compound, symmetry, case, functional, remark, result
4H-carborundum, -, "substitutional Fe on the Si site, 4H polytype, charge 0, spin 2, on the hexagonal site of Si, about Cs symmetry, nucleus: Si with 4 C at 1.87 to 1.89 Å, 3.1 Å from the atom with the most spin, mean of 4 alike", PBEsol on HSE06 geometries, -, net unpaired spin inside the atomic Voronoi polyhedron 0.027 electrons
Ga2O3 in the amorphous phase, -, "O atom (bonded to 3 Ga; 3.95 Å from the defect) at interstitial H (charge -1; as H on metal; nearest metals Ga at 1.5 Å, Ga at 2.9 Å, Ga at 2.9 Å, Ga at 3.0 Å and Ga at 3.0 Å)", r2SCAN meta-GGA, such values missed their lab check; a learned potential made the glass; usually not the lowest form at this charge; includes a lasting rearrangement of the glass, ¹⁷O quadrupolar coupling constant C_Q 6.36 MHz; EFG tensor asymmetry 0.22
"antipolar orthorhombic (Pbca) HfO2 with Gd on 3.12% of the cation sites, Sc on 3.12% of the cation sites and compensating vacancies on 1.56% of the O sites", -, "stress-free, one quasi-random Hf30GdScO63 cell", DFT (PBEsol), not checked against measurements, total energy relative to the ferroelectric orthorhombic phase (Pca21) -11.7 meV per formula unit
wurtzite cadmium(II) sulfide, -, substitutional Ge on the S site, DD-RSH-CAM, a further charge may be stable, highest stable defect charge state 4 e
gas-phase reaction SeMe(CF3) → SeMe + CF3, -, -, a collision-limit estimate on ωB97M-V//PBE0-D3(BJ), not checked against measurements, upper bound on log10(k∞/s⁻¹) at 200 °C -11.5; upper bound on log10(k∞/s⁻¹) at 300 °C -6.3; upper bound on log10(k∞/s⁻¹) at 400 °C -2.6
gaseous GeMe2(NMe2)⁺, -, "singlet, cation of: (dimethylamido)dimethylgermanium", ωB97X-D3(BJ), -, Ge–C distance (center to ligand) 1.913 Å; d(Ge–N) 1.747 Å; C–Ge–C angle 126 °; C–Ge–N valence angle 117 °
cubic molybdenum, Im-3m, "stretched equally in all directions within (111), thickness unconstrained", r2SCAN meta-GGA, past the first instability in r2SCAN, E_strain at 6% biaxial strain 135.4 meV per atom; E_strain at 8% biaxial strain 233.2 meV per atom; E_strain at 10% biaxial strain 351.7 meV per atom; E_strain at 12% biaxial strain 487.3 meV per atom; E_strain at 14% biaxial strain 636.0 meV per atom; E_strain at 16% biaxial strain 793.8 meV per atom
AlMe2Cl adsorbed on bare α-MoO3(010), -, "undissociated, 0.77 molecules/nm²", r2SCAN+rVV10, "the gap nearly closes, so it's sensitive to the cell and method; at best metastable, as a reacted form is lower in r2SCAN+rVV10", "E_def,surf 0.14 eV; ΔE_def of the adsorbate 0.20 eV; interaction energy (E_int) of the distorted fragments, adsorbate and surface -1.25 eV; nonlocal correlation contribution to the adsorption energy (dispersion) -0.31 eV"
pristine tungsten (110) substrate, -, "surface W atom (bonded to 10 W, and to Al of the adsorbate; level with the adsorbate-free surface's top heavy atom; one of 2 alike) beside reacted AlCl3 (split into AlCl (on W) and 2 × Cl (on W)), coverage 0.88 × 10¹⁴ cm⁻²", RPBE ΔSCF on r2SCAN+rVV10 geometries, "its lab check passed, but had no case like this; other products may be lower", "binding energy of the W 4f7/2 photoemission line (zero at the Fermi level, calibrated using one measured line) 30.97 eV; W 4f7/2 relative binding energy (substrate line set to zero) -0.42 eV"
single Ru adatom at a close-packed step on vicinal Ir(100), -, -, transition-state theory on RPBE with r2SCAN+rVV10's prefactor, "the same calculation in r2SCAN+rVV10 missed its lab check on barriers; functionals disagree on its spin; the prefactor is assumed, and may be tenfold off", "interlayer mass-transport rate per path, exchange mechanism, downward, at 25 °C 1e-07 s⁻¹; interlayer mass-transport rate per path, exchange mechanism, downward, at 100 °C 0.00083 s⁻¹; interlayer mass-transport rate per path, exchange mechanism, downward, at 250 °C 24 s⁻¹; interlayer mass-transport rate per path, exchange mechanism, downward, at 400 °C 7200 s⁻¹"
isolated system of one neutral beryllium atom and one neutral gallium atom, -, "lowest-energy electronic solution found, vs. two non-interacting atoms", scalar-relativistic r2SCAN, not checked against measurements, interaction energy ΔE_int at 0.35 Å 708.7 eV; interaction energy ΔE_int at 0.4 Å 514.4 eV; interaction energy ΔE_int at 0.45 Å 382.0 eV; interaction energy ΔE_int at 0.5 Å 286.0 eV; interaction energy ΔE_int at 0.6 Å 162.3 eV; interaction energy ΔE_int at 0.7 Å 95.43 eV
pristine ruthenium (0001) substrate, -, "C atom (in CH3; bonded to 3 H, and to 3 Ru of the surface) of the adsorbed product of the step InMe3 → InMe2* + Me*, coverage 0.99 × 10¹⁴ cm⁻²", RPBE ΔSCF on r2SCAN+rVV10 geometries, "its lab check passed, but had no case like this; the product may have lower forms", "binding energy of the C 1s photoemission line (zero at the Fermi level, calibrated using one measured line) 284.19 eV"
clean GaAs(110) surface, -, "etch step HCl(g) → Cl (on 1 Ga) + H (on 1 As) (HCl splitting its H-Cl bond, starting over Ga and As), supercell cross-section 1.35 nm²", r2SCAN+rVV10, "its k-points omit Γ, so the gap may be too wide", "calculated thin-slab energy gap before the reaction step, taking surface states into account 1.68 eV; calculated gap between the highest occupied and lowest unoccupied levels of the thin slab at the TS, including surface states 1.69 eV; calculated thin-slab energy gap with the products still on the surface, taking surface states into account 1.70 eV"
β-Si3N4(0001) with 6.0 × 10¹⁴ cm⁻² OH and 6.0 × 10¹⁴ cm⁻² NH, -, "reaction OH* + aniline → NHPh* + H2O, cell footprint 1.50 nm², gas pressure set to 10 Pa", transition-state theory on r2SCAN+rVV10, not checked against measurements; the slab has a lower form, Arrhenius activation energy for desorption of the gaseous product at 250 °C 0.43 eV; log10 of the product desorption prefactor in s⁻¹ (250 °C) 15.2; log10 of the first-order rate constant for desorption of the gaseous product in s⁻¹ at 250 °C 11.0
gaseous NH, -, name: imidogen, r2SCAN-D4//ωB97X-D3(BJ), a ground state's spin is unsure, adiabatic ionisation energy 13.63 eV
"Si(111), with one H on each top Si atom", -, "band of the Si-H stretch of SiH bonded to three Si (one mode per cell) at the reacting site before the step Si-H* + HfCl4 → Si-HfCl3* + HCl, 1.2 nm² cell", DFT (PBEsol), -, avg. bond length (stretching bonds) 1.509 Å